First-principles data

monoclinic Fe₂InO₄ [Cm] was studied in r2SCAN+U, where its valence-band separation E_v1 − E_v2 within the VBM spin channel equals 0.12 eV. Within r2SCAN+U+rVV10 shifted to the HSE06 gap, monoclinic CoFeBr₆ [C2/m] is found to have a calculated optical absorption onset relative to E_g of 0.41 eV, a direct absorption edge (α = 10 μm⁻¹) of 0.83 eV, a direct absorption coefficient at 589 nm of 16 per μm and a theoretical maximum power conversion efficiency of a 0.5 μm thick solar cell from direct absorption of 0.2 %. orthorhombic Sc₂Mg₅In [Amm2] was studied in DFT-r2SCAN, where its volume-normalised absorption cross-section of a small spherical particle in water over 400–700 nm equals 19 μm²/μm³ and its volume-normalised absorption cross-section of a small spherical particle in water over 700–1350 nm equals 4.8 μm²/μm³. Within r2SCAN+rVV10, orthorhombic BaCeS₃ [Pnma] is found to have a mean Bader basin volume V_Bader of Ba of 27.6 Å³, a mean Bader basin volume V_Bader of Ce of 18.1 Å³ and a mean Bader basin volume V_Bader of S of 31.8 Å³. monoclinic CPONCl₂ [P2₁/c] was studied in r2SCAN+rVV10, where its minimum C–O interatomic distance equals 1.17 Å, its minimum C–N interatomic distance equals 1.21 Å, its minimum P–N interatomic distance equals 1.69 Å and its minimum P–Cl interatomic distance equals 2.07 Å. Within r2SCAN+rVV10, monoclinic C₃H₅Cl₃MnN₂ [C2/c] is found to have a mean Bader basin volume V_Bader of Mn of 11.2 Å³, a mean Bader basin volume V_Bader of C of 11.0 Å³, a mean Bader basin volume V_Bader of N of 12.1 Å³, a mean Bader basin volume V_Bader of H of 4.7 Å³ and a mean Bader basin volume V_Bader of Cl of 29.9 Å³. orthorhombic Sr₂ZnAs₂ [Ibam] was studied in r2SCAN+SOC, where its spin-orbit split-off energy equals 0.27 eV, its valence-band spin splitting Δ_v equals 0.00 meV, its k-linear spin-splitting coefficient of the valence band equals 0.00 eV Å, its spin splitting of the conduction band equals 0.00 meV and its conduction band spin splitting parameter α_c equals 0.00 eV Å. Within DFT-r2SCAN, La2NiPd3As4 [P-4m2] is found to have a per-atom electron population of the occupied La(5d) states of 2.1, a barycentre of the filled part of the La 5d band referenced to the Fermi energy of -2.82 eV, a per-atom electron population of the occupied La(4f) states of 0.2, a barycentre of the filled part of the La 4f band referenced to the Fermi energy of -1.95 eV, a per-atom electron population of the occupied Ni(3d) states of 8.9 and a barycentre of the filled part of the Ni 3d band referenced to the Fermi energy of -1.53 eV. CaLaPdAu [F-43m] was studied in DFT-r2SCAN, where its formation energy equals -0.80 eV/atom. tetragonal Zr₄RhIr [I422] was studied in DFT-r2SCAN, where its average volume per atom equals 20.2 A^3/atom. tetragonal Ti₂Ni₂RhIrGa₂ [P4̄m2] was studied in DFT-r2SCAN, where its hull distance equals 39 meV per atom, its cohesive energy E_c equals 5.31 eV/atom, its ρ_calc equals 9.97 g cm⁻³ and its formation energy with SOC equals -0.696 eV/atom. Within DFT-r2SCAN, orthorhombic Ti₂PdAu₂ [Cmcm] is found to have a mean Bader effective charge Q_B of Ti of 1.39 e, a mean Bader effective charge Q_B of Pd of -1.17 e and a mean Bader effective charge Q_B of Au of -0.81 e. Within DFT-r2SCAN, cubic Sc₆HfS₈ [Fm3̄m] is found to have an average volume per atom of 18.6 A^3/atom. rhombohedral ordered Rb₀.₅Li₀.₅BeCl₃ [R3̄] was studied in r2SCAN+rVV10, where its mean Bader basin volume V_Bader of Rb equals 28.6 Å³, its mean Bader basin volume V_Bader of Li equals 3.7 Å³, its mean Bader basin volume V_Bader of Be equals 2.1 Å³ and its mean Bader basin volume V_Bader of Cl equals 36.0 Å³. Within DFT-r2SCAN, tetragonal Ba₂Ag₄Ga₃Sn [P4̄m2] is found to have a single-crystal elastic constant C11 of 89.4 GPa, a single-crystal elastic constant C12 of 22.2 GPa, a single-crystal elastic constant C13 of 50.6 GPa, a single-crystal elastic constant C33 of 71.3 GPa, a single-crystal elastic constant C44 of 20.5 GPa and a single-crystal elastic constant C66 of 11.6 GPa. SrZn2Bi2 [P-3m1] was studied in r2SCAN+rVV10, where its principal component of the electric field gradient at the strontium site equals -0.06 ×10²¹ V/m², its η_Q(Sr) equals 0.00, its magnitude of the Sr quadrupole coupling constant equals 0.421 MHz, its highest zero-field quadrupole resonance frequency of the Sr nuclei equals 0.070 MHz, its principal component of the electric field gradient at the zinc site equals 0.45 ×10²¹ V/m² and its η_Q(Zn) equals 0.00. orthorhombic Y₃GaTe₂ [Immm] was studied in r2SCAN+rVV10, where its minimum Y–Ga interatomic distance equals 2.89 Å and its minimum Y–Te interatomic distance equals 3.05 Å. Within DFT-r2SCAN, Na2Cu(OH)4 [Pna21] is found to have a hull distance of 0.0 meV per atom, a cohesive energy E_c of 3.66 eV/atom and a ρ_calc of 2.97 g cm⁻³. monoclinic Tl₂U₂HfTe₆ [C2/m] was studied in r2SCAN+rVV10, where its g(E_F) equals 0.045 per eV per atom. tetragonal ordered BeTe₀.₆Se₀.₄ [I4̄m2] was studied in DFT-r2SCAN, where its principal component of the electric field gradient at the selenium site equals -4.12 ×10²¹ V/m² and its η_Q(Se) equals 0.15. Within r2SCAN+SOC, orthorhombic ordered Ba₀.₂₅Sr₀.₇₅S [Cmmm] is found to have a r2SCAN band gap with spin-orbit coupling of 2.71 eV. Within DFT-r2SCAN, cubic HfVRu₂ [Fm3̄m] is found to have a real part ε_1 of the complex permittivity for 633 nm light of 14 and an imaginary permittivity ε″ at 633 nm of 37. Li2VO(P2O7) [P21/c] was studied in r2SCAN+U, where its net spin moment equals 0.00 μB/atom. Within r2SCAN+rVV10, monoclinic CsLaSiS₄ [P2₁/m] is found to have a conduction-band effective mass of 1.60 m_0.